Crystal & Case & Method & Remark & Result \\
\hline
gaseous Co(O)H⁻ & quartet, anion of: hydridooxocobalt & ωB97X-D3(BJ) & - & Hirshfeld partial charge on cobalt -0.11 e; Hirshfeld partial charge on oxygen -0.63 e; Hirshfeld partial charge on hydrogen -0.26 e; integrated spin density on the Co atom (Hirshfeld partitioning) 2.50; integrated spin density on the O atom (Hirshfeld partitioning) 0.49; integrated spin density on the H atom (Hirshfeld partitioning) 0.00 \\
gaseous Co(allyl)⁻ & quartet, anion of: (allyl)cobalt & ωB97X-D3(BJ) & a ground state's spin is unsure & Hirshfeld partial charge on cobalt -0.38 e; Hirshfeld fragment charge q(allyl) -0.62 e; integrated spin density on the Co atom (Hirshfeld partitioning) 2.86; Hirshfeld spin population on the allyl ligand 0.14 \\
gaseous Co(O)H2⁺ & triplet, rearranged, cation of: dihydridooxocobalt & ωB97X-D3(BJ) & - & Hirshfeld partial charge on cobalt 0.70 e; Hirshfeld partial charge on oxygen -0.17 e; Hirshfeld (stockholder) charge of each H atom 0.24 e; integrated spin density on the Co atom (Hirshfeld partitioning) 1.99; integrated spin density on the O atom (Hirshfeld partitioning) 0.01; Hirshfeld spin population ρ_spin of each H 0.00 \\
gaseous Co(O2CH) & name: (formato)cobalt & ωB97X-D3(BJ) & - & Hirshfeld partial charge on cobalt 0.36 e; Hirshfeld charge on the formato ligand -0.36 e; integrated spin density on the Co atom (Hirshfeld partitioning) 1.94; Hirshfeld spin population on the formato ligand 0.06 \\
gaseous CoH(CO)⁻ & doublet, anion of: carbonylhydridocobalt & ωB97X-D3(BJ) & - & Hirshfeld partial charge on cobalt -0.30 e; Hirshfeld partial charge on hydrogen -0.28 e; q_Hirshfeld(CO) -0.42 e; integrated spin density on the Co atom (Hirshfeld partitioning) 1.43; integrated spin density on the H atom (Hirshfeld partitioning) 0.00; integrated spin density on the CO ligand (Hirshfeld partitioning) -0.43 \\
gaseous Co(allyl)(CO) & name: (allyl)(carbonyl)cobalt & ωB97X-D3(BJ) & - & Hirshfeld partial charge on cobalt 0.20 e; Hirshfeld fragment charge q(allyl) -0.18 e; q_Hirshfeld(CO) -0.02 e; integrated spin density on the Co atom (Hirshfeld partitioning) 1.89; Hirshfeld spin population on the allyl ligand 0.10; integrated spin density on the CO ligand (Hirshfeld partitioning) 0.01 \\
gaseous CoCl2(NMe3)⁻ & triplet, anion of: dichloro(trimethylamine)cobalt & ωB97X-D3(BJ) & - & Hirshfeld partial charge on cobalt -0.06 e; Hirshfeld (stockholder) charge of each Cl atom -0.46 e; Hirshfeld charge on the trimethylamine ligand -0.02 e; integrated spin density on the Co atom (Hirshfeld partitioning) 1.92; Hirshfeld spin population ρ_spin of each Cl 0.03; Hirshfeld spin population on the trimethylamine ligand 0.02 \\
gaseous CoMe(CO)4⁺ & doublet, cation of: tetracarbonyl(methyl)cobalt & ωB97X-D3(BJ) & - & Hirshfeld partial charge on cobalt 0.14 e; Hirshfeld charge on the CH₃ ligand 0.02 e; minimum Hirshfeld fragment charge of one carbonyl ligand 0.20 e; max. signed Hirshfeld charge on one CO ligand 0.22 e; integrated spin density on the Co atom (Hirshfeld partitioning) 1.02; integrated Hirshfeld spin density on the methyl group -0.08 \\
gaseous CoCp2⁻ & triplet, anion of: bis(cyclopentadienyl)cobalt & ωB97X-D3(BJ) & - & Hirshfeld partial charge on cobalt 0.08 e; net Hirshfeld charge per cyclopentadienyl (Cp) ligand -0.54 e; integrated spin density on the Co atom (Hirshfeld partitioning) 1.78; Hirshfeld spin population on each cyclopentadienyl ligand 0.11 \\
gaseous Co(SiCl3)(CO)⁺ & doublet, rearranged, cation of: carbonyl(trichlorosilyl)cobalt & ωB97X-D3(BJ) & - & Hirshfeld partial charge on cobalt 0.31 e; integrated spin density on the Co atom (Hirshfeld partitioning) 1.29 \\
gaseous Co(CO)⁻ & triplet, anion of: carbonylcobalt & ωB97X-D3(BJ) & - & Hirshfeld partial charge on cobalt -0.62 e; q_Hirshfeld(CO) -0.38 e; integrated spin density on the Co atom (Hirshfeld partitioning) 2.33; integrated spin density on the CO ligand (Hirshfeld partitioning) -0.33 \\
gaseous CoCl2(NHMe2)⁺ & quintet, cation of: dichloro(dimethylamine)cobalt & ωB97X-D3(BJ) & - & Hirshfeld partial charge on cobalt 0.53 e; Hirshfeld (stockholder) charge of each Cl atom -0.02 e; Hirshfeld charge on the dimethylamine ligand 0.50 e; integrated spin density on the Co atom (Hirshfeld partitioning) 2.94; Hirshfeld spin population ρ_spin of each Cl 0.44; Hirshfeld spin population on the dimethylamine ligand 0.18 \\